{"formula": "an O vacancy with added N near the interface of amorphous Al2O3 on amorphous InGa3Zn2O8", "case": "0.4 Å into the amorphous Al2O3 from interface 2", "xc": "HISS", "remark": "one site in one model; includes a wider rearrangement of the stack; the same calculation in HSE06 missed its lab check", "ε(+3/+2) − E_VBM, a-InGa3Zn2O8 [eV]": 2.53, "ε(+2/+1) − E_VBM, a-InGa3Zn2O8 [eV]": 2.64, "ε(+1/-1) − E_VBM, a-InGa3Zn2O8 [eV]": 3.26}
{"formula": "O-deficient site (V_O) with 2 H added, close to the a-HfO2/a-InGa3Zn2O8 interface", "case": "1.0 angstroms inside the HfO2 (amorphous) from interface 1", "xc": "HISS", "remark": "one site in one model; one charge is only metastable; the same calculation in HSE06 missed its lab check", "ε(+2/0) − E_VBM, a-InGa3Zn2O8 [eV]": 4.15}